Calculated properties

D023 HfAl3 / GGA-PBE / DOS near E_F (about ±0.4 eV): 0.285 states/eV per atom